First-principles data

When the gas-phase dissociative electron attachment e⁻ + Me2NNH2 → NMe2⁻ + NH2 (parent molecule: 1,1-dimethylhydrazine) is calculated with ωB97M-V//ωB97X-D3(BJ) (remark: not checked against measurements), the reaction threshold energy from thermochemistry at 0 K is 2.13 eV.
We ran PBE0-D3(BJ)//ωB97X-D3(BJ) on the gas-phase dissociative ionization e⁻ + Ru(Me-amd)(CO) → Ru(CO)⁺ + Me-amd + 2 e⁻ (Me-amd: N,N'-dimethylacetamidinato) (remark: not checked against measurements) and found that its reaction threshold energy from thermochemistry at 0 K is 10.95 eV.
We ran ωB97M-V//ωB97X-D3(BJ) on the gas-phase DEA reaction NbF$_2$Cl$_3$ + e⁻ → NbF$_2$Cl$_2$⁻ + Cl (remark: not checked against measurements; a ground state's spin is unsure) and found that its reaction threshold energy from thermochemistry at 0 K is 1.11 eV.
We ran r²SCAN-D4//ωB97X-D3(BJ) on the gas-phase dissociative electron attachment e⁻ + Hf(NEtMe)2 → Hf(NEtMe) + NEtMe⁻ (remark: not checked against measurements) and found that its reaction threshold energy from thermochemistry at 0 K is 3.03 eV.
We ran ωB97M-V//ωB97X-D3(BJ) on the gas-phase ion-pair formation e⁻ + EtPO3H2 → CH3CH2P(O)OH⁺ + OH⁻ + e⁻ (parent molecule: ethylphosphonic acid) (remark: not checked against measurements) and found that its reaction threshold energy from thermochemistry at 0 K is 10.70 eV.
When the gas-phase reaction e + In(SH)$_2$ → SH⁺ + In(SH) + 2e is calculated with r²SCAN-D4//ωB97X-D3(BJ) (remark: not checked against measurements), the reaction threshold energy from thermochemistry at 0 K is 11.91 eV.
We ran r²SCAN-D4//ωB97X-D3(BJ) on the gas-phase reaction e + RhH$_3$ → RhH$_2$ + H⁺ + 2e (remark: not checked against measurements) and found that its reaction threshold energy from thermochemistry at 0 K is 16.53 eV.
We ran CCSD(T)//ωB97X-D3(BJ) on gas-phase negative ion formation via e⁻ + POF$_3$ → PF$_3$ + O⁻ (remark: not checked against measurements) and found that its reaction threshold energy from thermochemistry at 0 K is 4.19 eV.
When the gas-phase dissociative ionization e⁻ + TaMe2 → TaMe + CH3⁺ + 2 e⁻ is calculated with ωB97M-V//ωB97X-D3(BJ) (remark: not checked against measurements), the reaction threshold energy from thermochemistry at 0 K is 12.78 eV.
When the gas-phase dissociative ionization e⁻ + SiHFBr2 → SiFBr2 + H⁺ + 2 e⁻ is calculated with B2GP-PLYP-D3(BJ)//ωB97X-D3(BJ) (remark: not checked against measurements), the reaction threshold energy from thermochemistry at 0 K is 17.37 eV.
We ran B2GP-PLYP-D3(BJ)//ωB97X-D3(BJ) on F⁻ formation from gaseous GaF$_3$(CO) by electron-induced ion-pair dissociation, leaving GaF$_2$(CO)⁺ (remark: not checked against measurements) and found that its reaction threshold energy from thermochemistry at 0 K is 10.17 eV.
We ran r²SCAN-D4//ωB97X-D3(BJ) on the gas-phase dissociative electron attachment e⁻ + BMe2(OMe) → BMe(OMe)⁻ + CH3 (remark: not checked against measurements) and found that its reaction threshold energy from thermochemistry at 0 K is 4.05 eV.
When the gas-phase dissociative ionization e⁻ + CH2FBr → CHFBr⁺ + H + 2 e⁻ is calculated with ωB97M-V//ωB97X-D3(BJ), the reaction threshold energy from thermochemistry at 0 K is 12.45 eV.
We ran r²SCAN-D4//ωB97X-D3(BJ) on the gas-phase dissociative electron attachment e⁻ + i-C3F7I → CF3CFICF2 + F⁻ (parent molecule: heptafluoro-2-iodopropane) (remark: not checked against measurements) and found that its reaction threshold energy from thermochemistry at 0 K is 1.68 eV.
When the gas-phase reaction e + HC$_3$N → CN⁺ + C$_2$H + 2e (parent molecule: cyanoacetylene) is calculated with B2GP-PLYP-D3(BJ)//ωB97X-D3(BJ) (remark: this method's mean absolute error is over its lab check's limit), the reaction threshold energy from thermochemistry at 0 K is 20.87 eV.
We ran r²SCAN-D4//ωB97X-D3(BJ) on electron-impact ion-pair formation of Mo⁺ and S⁻ from gas-phase MoS (remark: not checked against measurements) and found that its reaction threshold energy from thermochemistry at 0 K is 9.17 eV.